Compound & Space group & Case & Theory & Remark & Result \\
\hline
bare silicon (100) surface with p(2×2) buckled dimers & - & reaction SiMe3(NHSiMe3) → SiMe3* + NHSiMe3* (dissociative adsorption), cell area 1.18 nm² & RPBE//r2SCAN+rVV10 & not checked against measurements & binding energy of the reactant to the surface (negative if bound) 0.71 eV; E$_{rxn}$ of the product vs. separated reactants -1.01 eV \\
cubic platinum dialuminide (PtAl$_2$) & #225 & free-standing 1.67 nm thick (100) film, 11-layer slab, Al-terminated on both sides & RPBE on rescaled r2SCAN geometries & not checked against measurements & energy per atom relative to the bulk crystal at 0 K (excess atoms referenced to Al metal) 0.160 eV per atom; 0 K surface excess energy per nominal area with a metallic Al reservoir for off-stoichiometric atoms 1.22 J/m² \\
reaction Ru(CH2CHCH2)2(cod)* → Ru(CH2CHCH2)(CH2CHCH)(cod)* + H* on Ru(0001) precovered with 1.9 CH2CHCH2 per nm² & - & 1.59 nm² cell, cod: 1,5-cyclooctadiene & harmonic transition-state theory on RPBE//rev-vdW-DF2 & may be too fast, as any rise to the separated fragments isn't counted; the reactant is unbound in this method, so this means little & log10 k$_{fwd}$ (s⁻¹) at 200 °C 9.5; log10 k$_{fwd}$ (s⁻¹) at 300 °C 10.1; log10 k$_{fwd}$ (s⁻¹) at 400 °C 10.5 \\
zincblende gallium phosphide & #216 & Hf at the Ga position (HfGa), charge -1, spin 1, about C3v symmetry, nucleus: Hf with 4 P at 2.48 to 2.49 Å, part of the defect and with the most spin & r2SCAN on HSE06 geometries & - & spin density integrated over the atom's Voronoi cell 0.859 electrons \\
cubic tantalum carbide (TaC) & #225 & free-standing 1.34 nm thick (100) film, 6-layer slab & RPBE on rescaled r2SCAN geometries & - & density of states at the Fermi level 0.273 states/(eV atom) \\
the reactant complex of the gas-phase reaction Hf(CH3)2Cp2 + HOSiH2OSiH2OH → Hf(OSiH2OSiH2OH)(CH3)2Cp + CpH & - & singlet; path: direct proton transfer from the second OH; second reactant: a molecular model of a pair of neighbouring silanols; surface modeled: silica & ωB97M-V//ωB97X-D3(BJ) & not checked against measurements & enthalpy at 298 K with respect to the infinitely separated reactants -28.5 kJ mol⁻¹ \\
InGaZnO4 & P2/m & W on Ga's site, Ga and Zn ordered in rows, charge +1, spin 1, about Cs symmetry, nucleus: In with 6 O at 2.15 to 2.26 Å, 3.7 Å from the atom with the most spin & DD-PBE0 on HSE06 geometries & - & NQCC of ¹¹⁵In 203 MHz; spin density integrated over the atom's Voronoi cell 0.003 electrons \\
4H-SiC/SiO$_2$ heterostructure formed on the polar faces & - & C atom (bonded to 1 C at 1.51 Å and 3 Si at 1.94 to 1.98 Å; 1.6 Å from the defect's centre; 6.3 Å into the 4H-SiC from the interface at the Si face (0001) of 4H-SiC) at a Si vacancy (charge +2; 5.8 Å into the 4H-SiC from the interface at the Si face (0001) of 4H-SiC) in a stack & r2SCAN ΔSCF on HSE06 geometries & atoms' shifts narrowly missed their lab check; one small model of the interface; atoms move off their sites & C 1s BE shift vs. the same atom without the defect 1.82 eV \\
alpha-Al2O3 & R-3c & La on Al's site next to a vacancy of O, net spin 0 μB at charge +2 and 1 μB at charge +1, in a metastable form at charge +1 & r2SCAN & such values missed their lab check & spectral width of the emission at T = 0 K (e⁻ capture, initial q = +2) 0.70 eV; free-to-bound emission linewidth at 0 K (hole capture in charge state +1) 0.71 eV \\
NH2 adsorbed on Mo(321) precovered with 7.2 Br per nm² & - & 1.11 nm² cell & rev-vdW-DF2 & this method missed its lab check on clean surfaces & formation energy (reference species: NH$_3$(g), H$_2$(g)) -1.20 eV; change in adsorption energy relative to the clean surface (positive = weaker binding) 0.52 eV \\
AlSb model cluster AlCl2(H2O)-SbH2 at the second transition state of its aluminum–antimony bond scission by HF in aqueous medium & - & 3 further explicit waters, etchant at 1 mol/L, a path on which the metal first binds the new group; at this point: Al-Sb breaks and 2 H transfers & ωB97M-V/SMD//B3LYP-D4 & - & Wiberg bond index (WBI) for the Al-Sb bond to the departing group 0.61; partial charge on the central Al from IAO population analysis 1.04 e; intrinsic atomic orbital (IAO) charge of the departing antimony 0.11 e \\
amorphous In-Ga-Zn-O (In:Ga:Zn = 1:2:1) & - & O atom (bonded to 2 Ga and 2 Zn; 3.65 Å from the defect) at an O vacancy with one H 3.9 Å away (charge -1; as H on metal; the missing O was bonded to 1 In, 2 Ga and 1 Zn; the metals nearest to the vacant site are Ga at 1.8 Å, In at 2.0 Å, In at 2.2 Å, Zn at 2.5 Å and In at 3.2 Å) & r2SCAN & not checked against measurements; a learned potential made the glass; the structure isn't a minimum in HSE06; metals trap two of the electrons, and in HSE06 such forms are almost never as stable as charge +1; without the cell's charged background, about 0.2 eV higher per unit of positive charge; with the core hole its sign may differ & O 1s XPS binding energy shift (initial-state approximation) referenced to the mean of all O sites in the defect-free film 0.19 eV; initial-state chemical shift of the O 1s XPS binding energy from the same atom's defect-free value -0.32 eV \\
Ta(NMe2)5 adsorbed on bare GaAs(110) & - & coverage 0.74 per nm², intact & r2SCAN+rVV10 & this method missed its lab check & adsorption energy, defined as E(adsorbate/surface) − E(surface) − E(free adsorbate) -1.37 eV \\
interfacial N dangling bond backed by two Si and one Ga, with F added, in Si$_3$N$_4$ on the polar faces of Al$_{0.25}$Ga$_{0.75}$N & - & 1.4 Å on the a-Si$_3$N$_4$ side of interface 1, Al$_{0.25}$Ga$_{0.75}$N(0001) metal face & HSE06 & one site in one model; shallow levels aren't counted; a lower structure may be missing; the passivant doesn't stay bonded at the defect; the defect moves or rebonds away from this site; a nearby site is lower; a lower state of another sort isn't counted; the carrier is trapped on other atoms nearby & stable charge state q at E$_F$ = E$_V$ (Al$_{0.25}$Ga$_{0.75}$N) 1 e; stable charge state at the CBM of Al$_{0.25}$Ga$_{0.75}$N -2 e \\
amorphous ternary oxide containing indium and gallium in a mole ratio of 1 to 2 & - & O atom (bonded to 2 In and 2 Ga; 3.10 Å from the defect) at interstitial H (charge -1; as a hydroxyl; nearest metals Ga at 2.4 Å, Ga at 2.4 Å, Ga at 2.5 Å, In at 2.6 Å and Ga at 3.1 Å) & LAK on r2SCAN geometries & such values missed their lab check; a learned potential made the glass; metals trap two of the electrons, and in HSE06 such forms are almost never as stable as charge +1; includes a lasting rearrangement of the glass; the sign means little, as η is near 1 & ¹⁷O quadrupolar coupling constant C_Q 3.19 MHz \\
amorphous ternary oxide containing indium and zinc in a mole ratio of 1 to 5 & - & O atom (bonded to 2 In and 2 Zn; 2.65 Å from the defect) at an O vacancy (charge +2; the missing O was bonded to 1 In and 3 Zn; nearest metals Zn at 1.7 Å, Zn at 1.9 Å, Zn at 2.5 Å, In at 2.7 Å and Zn at 3.3 Å) & r2SCAN & not checked against measurements; a learned potential made the glass; includes a lasting rearrangement of the glass; without the cell's charged background, about 0.2 eV higher per unit of positive charge; with the core hole its sign may differ & O 1s XPS binding energy shift (initial-state approximation) referenced to the mean of all O sites in the defect-free film 0.59 eV; initial-state chemical shift of the O 1s XPS binding energy from the same atom's defect-free value 0.29 eV \\